Computed values

Calculations on Zn(C$_{2}$H$_{5}$)$_{2}$F* + MoF$_{5}$* → Mo(C$_{2}$H$_{5}$)F$_{5}$* + Zn(C$_{2}$H$_{5}$)F* on Mo(110) with optB88-vdW//rev-vdW-DF2 (remark: the same calculation in rev-vdW-DF2 missed its lab check; a bond is so stretched that an adsorbate may be little more than its pieces; the barrier may be far too high, as the path may not begin at the reactant's lowest pose; only an estimate, as no saddle converged; a reactant or product has no intact minimum) yield an activation energy relative to the separately adsorbed reactants of 0.87 eV.

With rev-vdW-DF2, we obtain for the reaction N2H4* + O* → NH2NH* + OH* on Ru(10-11) (remark: this method missed its lab check; the barrier may be too low, as DFT didn't follow the whole path) an activation energy relative to the separately adsorbed reactants of 0.57 eV.

With r2SCAN+rVV10//rev-vdW-DF2, we obtain for the reaction IrCp(CO)2* + O* → Ir(cyclo[CCHCHCHCH])(CO)2* + OH* on Ir(211) (remark: the same calculation in rev-vdW-DF2 missed its lab check; a pose with a barely broken bond is lower) an activation energy relative to the separately adsorbed reactants of 2.21 eV.

Calculations on the step in which adsorbed CCHCHCHCCH$_{2}$CH$_{2}$CHO and adsorbed O react to give adsorbed CCHCHCHCCH$_{2}$CH$_{2}$CO and adsorbed OH on Rh(111) with rev-vdW-DF2 (remark: this method missed its lab check) yield an activation energy relative to the separately adsorbed reactants of 0.95 eV.